Calculations on interstitial Ta in monoclinic HfO2 (P21/c) (charge +2, spin 1/2, about C1 symmetry, nucleus: Ta with 7 O at 2.07 to 2.39 Å and 2 Hf at 2.54 to 2.76 Å, part of the defect and with the most spin) with r2SCAN on HSE06 geometries (remark: transition-metal guests' couplings missed their lab check; the orbital term is left out, and may be large; the isotropic part lacks core polarization; in a test radical the isotropic part was over 25% off the all-electron value) yield a ¹⁸¹Ta anisotropic hyperfine parameter b (A∥ = a + 2b) of 58.3 MHz.
With DD-PBE0 on HSE06 geometries, we obtain for a Ta interstitial defect (Taᵢ) in beta-Si₃N₄ (P6₃/m, no. 176) (charge +3, spin 1, about S6 symmetry, nucleus: Ta with 6 N at 2.34 Å, part of the defect and with the most spin) (remark: transition-metal guests' couplings missed their lab check; the orbital term is left out, and may be large; the isotropic part lacks core polarization) a ¹⁸¹Ta anisotropic hyperfine parameter b (A∥ = a + 2b) of -0.17 MHz.
With PBEsol on HSE06 geometries, we obtain for a Ta interstitial defect (Taᵢ) in 4H-SiC (P6₃mc, no. 186) (4H polytype, charge 0, spin 1/2, about C3v symmetry, nucleus: Ta with 6 C at 2.19 to 2.36 Å and 6 Si at 2.25 to 2.48 Å, part of the defect and with the most spin) (remark: transition-metal guests' couplings missed their lab check; the orbital term is left out, and may be large; the isotropic part lacks core polarization) a ¹⁸¹Ta anisotropic hyperfine parameter b (A∥ = a + 2b) of 28.5 MHz.
With r2SCAN on HSE06 geometries, we obtain for substitutional Ta (Ta_Si) in Si-I (charge 0, spin 1/2, about D2d symmetry, nucleus: Ta with 4 Si at 2.51 Å, part of the defect and with the most spin) (remark: transition-metal guests' couplings missed their lab check; the orbital term is left out, and may be large; the isotropic part lacks core polarization; in a test radical the isotropic part was over 25% off the all-electron value) a ¹⁸¹Ta anisotropic hyperfine parameter b (A∥ = a + 2b) of -26.8 MHz.